At the DFT (PBEsol) level, Ag5Al6 in Immm (at 4.5 GPa) shows a longest distance from Al to its first shell of neighbours of 3.150 Å and a change in volume of -4.394 %.
According to r2SCAN meta-GGA, Mo3Ru3AgAl in Pmm2 has a longest distance from Al to its first shell of neighbours of 2.841 Å.
At the r2SCAN meta-GGA level, Al5Ag6Ti in Cmmm, No. 65 shows a longest distance from Al to its first shell of neighbours of 2.938 Å.
At the DFT (PBEsol) level, Al2NiNd in Cmcm, No. 63 (uniaxial strain ∥ [001]: +2%) shows a longest distance from Al to its first shell of neighbours of 2.764 Å.